Computed values

With PBEsol on HSE06 geometries, we obtain for the boron–boron complex (B_Mg–B_Mg) in rock-salt MgO (charge -1, spin 1/2, about C2v symmetry, nucleus: Mg with 6 O at 2.03 to 2.18 Å, 2.67 Å from the atom with the most spin, mean of 4 alike) (remark: the isotropic part lacks core polarization) an A_iso(²⁵Mg) of 0.60 MHz and an axial component b of the ²⁵Mg hyperfine tensor (A∥ = A_iso + 2b) of 0.12 MHz.